At the one-shot HSE06 on r2SCAN+rVV10 orbitals and geometries level, an unsupported 6-cation-layer (001) slab cleaved from ferroelectric o-HfO$_{2}$ (Pca21) (1×2 slab, polar direction c, coverage of 2 OH⁻ (positive face) and 2 H⁺ (negative face) per 52 Å² cell, 1 substitutional Ti per cell on the Hf sublattice in the positive face's first cation plane) (remark: the same calculation in r2SCAN+rVV10 missed its lab check) shows a segregation energy from the film's middle (negative if favorable) of -0.995 eV per Ti.
According to PBEsol on r2SCAN+rVV10 geometries, a free-standing (100) film of 6 cation layers cut from polar orthorhombic (Pca21) ZrO2 (polar axis c, 1×2 cell, bare, doped with 1 Ti for Zr per 51 Å² cell, dopants in the second cation layer) (remark: the same calculation in r2SCAN+rVV10 missed its lab check; the doped film is only metastable; includes the doped film's leaving its phase with the dopants in the middle) has a segregation energy from the film's middle (negative if favorable) of 0.467 eV per Ti.